Simulation summary

formula, system, method, average C–Al bond length over 3 bonds to the defect C [Å], total spin moment m_spin [μB]
aluminium nitride (AlN), "complex formed by a hafnium atom occupying an aluminum lattice site and a carbon atom occupying a nitrogen lattice site (Hf_Al–C_N), charge state 0, C_3v symmetry", r2SCAN meta-GGA, 1.913, 0